Ba2HfO4 [I4/mmm], (001) surface, 6.8 Å film
functional: DFT-PBE
surface energy γ: 0.49 J/m²

GeSiN2O [Cm, no. 8], (0 1 0) surface plane, 4.5 Å film
functional: DFT-PBE
surface energy γ: 1.94 J/m²

La2Ni2In [P4/mbm, no. 127], (1 0 0) surface plane, 11.3 Å film
functional: DFT-r2SCAN
surface energy γ: 1.12 J/m²

TiReSi [P-62m, no. 189], (10-10) surface plane, 19.5 Å film
functional: DFT-PBE
remark: doubtful: it includes the strain energy of another functional's geometry
surface energy γ: 2.92 J/m²

alpha-cadmium(II) sulfate [Pmn21, no. 31], (1 0 0) surface plane, 16.3 Å film
functional: DFT-PBEsol
surface energy γ: 0.39 J/m²

GaSe (gallium(II) selenide) [P63/mmc, no. 194], (10-10) surface plane, 9.8 Å film
functional: DFT-PBE
surface energy γ: 0.27 J/m²

ordered W0.5Mo0.5Si2 [C2/m, no. 12], (1 0 0) surface plane, 7.9 Å film
functional: DFT-PBE
surface energy γ: 2.34 J/m²

BeCo2Si [Fm-3m, no. 225], (1 1 0) surface plane, 7.5 Å film
functional: MACE-MPA-0 (machine-learned potential)
surface energy γ: 2.15 J/m²